DFT results

[r2SCAN+rVV10] amorphous Al2O3 with 7.2×10¹⁴ OH/cm², reaction HfI4 → HfI3* + I*, surface cell area 1.11 nm² (remark: one patch of a glass that a learned potential made; other bonds change too; the slab has a lower form): QTAIM charge of the reacting Al atom at the transition state = 2.55 e, QTAIM charge of the reacting O atom at the transition state = -1.63 e, QTAIM charge of the reacting Hf atom at the transition state = 2.40 e, QTAIM charge of the reacting I atom at the transition state = -0.75 e